DFT results

Calculations on Ba2TiZrO6 (space group P4/mmm) (-1% uniaxial strain along [100]) with DFT-r2SCAN (remark: doubtful) yield a m_h* (harmonic average over directions) of 1.315 m0.
Calculations on LiGaHf2O6 (space group Pmm2) with PW91 (remark: doubtful) yield a m_h* (harmonic average over directions) of 4.180 m0.
With PBE+D3(BJ), we obtain for BeCd4Zn3Te8 (space group Pm) (+2% isotropic strain within the (100) plane) a m_h* (harmonic average over directions) of 0.283 m0.
Calculations on Ca3ZnO4 (space group Pm-3m) with DFT (LDA) yield a m_h* (harmonic average over directions) of 0.992 m0, a Voigt–Reuss–Hill shear modulus of 85.34 GPa, a polycrystalline Young's modulus (Hill) of 211.4 GPa, an energy relative to the Imm2 phase of -67.14 meV atom⁻¹ and a VRH Poisson's ratio of 0.239.
With DFT-PBEsol, we obtain for TaVO5 (space group P21/m) (at 4.5 GPa) a m_h* (harmonic average over directions) of 2.487 m0.
With PW91, we obtain for a 2D sheet of WSSe (+1.6% in-plane biaxial strain) a m_h* (harmonic average over directions) of 2.275 m0.
Calculations on AlB3N4 (space group Amm2) with DFT (LDA) (remark: doubtful) yield a m_h* (harmonic average over directions) of 1.320 m0.
With r2SCAN+D3(BJ), we obtain for Al3PAs2 (space group P3m1) a m_h* (harmonic average over directions) of 0.303 m0, a Voigt–Reuss–Hill shear modulus of 47.11 GPa, a polycrystalline Young's modulus (Hill) of 118.9 GPa, a stiffness matrix element C11 of 155.2 GPa and a stiffness matrix element C12 of 52.05 GPa.
Calculations on Na2SnBr3I3 (space group Fmm2) with DFT-PBE (remark: doubtful) yield a m_h* (harmonic average over directions) of 1.165 m0.
With PBEsol+D3(BJ), we obtain for LiS2O2Cl (space group Imm2) a m_h* (harmonic average over directions) of 1.464 m0.
With rSCAN, we obtain for Ge2SbBiTe5 (space group P3m1) a m_h* (harmonic average over directions) of 0.054 m0.
Calculations on ZnGeO2 (space group P4/nmm) with vdW-DF-cx yield a m_h* (harmonic average over directions) of 0.934 m0.
With DFT-PBE, we obtain for zinc indate (ZnIn2O4) (space group Fd-3m) (at the lattice parameters of ZnGa2O4) (remark: doubtful) a m_h* (harmonic average over directions) of 1.500 m0.
With GLLB-SC, we obtain for 4H-SiC (space group P63mc) a m_h* (harmonic average over directions) of 0.635 m0. As measured, SiC (P63mc) has a hole mass of 1 m_e (4H, density-of-states).
Calculations on Mg3ZnS4 (space group C2/m) (+1.2% isotropic strain within the (010) plane) with DFT-PBEsol yield a m_h* (harmonic average over directions) of 0.669 m0, an E(ε) − E(0) of 2.433 meV atom⁻¹ and a direction-averaged in-plane stress σ_ip (positive for tension) of 1.985 GPa.
Calculations on AuAlF4 (space group Cmmm) with DFT-PBEsol (remark: doubtful) yield a m_h* (harmonic average over directions) of 1.761 m0.